Task: estimate the r2SCAN result for the Ge_{Cu} defect in wurtz-stannite Cu₂HgSiS₄ (1/8 substitution).
Answer: calculated widest gap near the Fermi level 0.653 eV and calculated gap between filled and empty levels 0.000 eV

Q: What does MACE-MPA-0+D3(BJ) (machine-learned potential) give for InAl3P2As2 (space group R3m)?
A: The volume is 22.6 Å³/atom.

Q: What does HSE06 give for the (010) surface of Sn3GeSi2 (space group Cm) (6.4 Å film, hydrogen-capped) (remark: doubtful: it includes the strain energy of another functional's geometry)?
A: The surface energy relative to the bulk and H2 molecules is 0.243 J/m².

Q: What does r2SCAN give for PbSO3 (space group P21/m)?
A: The shortest distance between two atoms is 1.530 Å.

Task: estimate the PBEsol result for Y₆PdBi₂ (space group #189).
Answer: density of states within about 0.2 eV of the Fermi level 1.464 states/eV per atom, shear modulus (Hill average) 32.41 GPa, Young's modulus (Hill average) 82.85 GPa, elastic constant C11 102.3 GPa, elastic constant C12 47.09 GPa and elastic constant C13 42.41 GPa

Q: What does PBEsol give for the Y_{La} defect in LaPdZn (space group #157) (1/9 substitution)?
A: The density of states within about 0.4 eV of the Fermi level is 0.664 states/eV per atom.

Q: What does PBEsol give for Zr₅Cu₂Al (space group #139)?
A: The elastic constant C33 is 157.5 GPa, the elastic constant C44 is 63.04 GPa, the Poisson's ratio (Hill average) is 0.314, the longitudinal speed of sound in a polycrystal is 5.100 km/s, the transverse speed of sound in a polycrystal is 2.658 km/s and the elastic Debye temperature is 334.9 K.

Q: What does HSE06 give for the (010) surface of Sr3Mg2Al4 (space group C2/m) (4.8 Å film)?
A: The work function is 2.46 eV.